Computed values

the Cu_Si–H complex near the Si(001)/SiO2 interface (3.6 Å into the Si from interface 1) was studied in r²SCAN (remark: one site in one model; not checked against measurements), where its E_t − E_v (0/-1), Si equals 0.47 eV.
an O vacancy with added H near the interface of HfO2/SiO2 on Si(001) (model 2) (1.0 Å into the amorphous SiO2 from interface 1, the upper (001) face of Si against SiO2) was studied in HISS (remark: one site in one model; one charge is only metastable; the same calculation in HSE06 missed its lab check), where its E_t − E_v (0/-1), Si equals 1.64 eV.
interstitial H near the interface of Al2O3 on Si(001) (1.0 Å into the amorphous Al2O3 from interface 2, the lower (001) face of Si against Al2O3, bonded to 1 O at charge +1, bonded to 1 Si at charge -1) was studied in TASK (remark: one site in one model; one charge is only metastable; its rebonding leaves an atom further out short of a bond; the same calculation in HSE06 missed its lab check), where its E_t − E_v (+1/0), Si equals 1.63 eV.
Within r²SCAN, interstitial Si near the interface of Si4O5N2 on Si(001) (1.6 Å into the Si from interface 1, bonded to 1 N + 1 O + 1 Si at charge +2, bonded to 2 Si at charge -1) (remark: one site in one model; one charge is only metastable; the defect moves or rebonds away from this site; the same calculation in HSE06 missed its lab check) is found to have an E_t − E_v (+1/0), Si of -0.99 eV.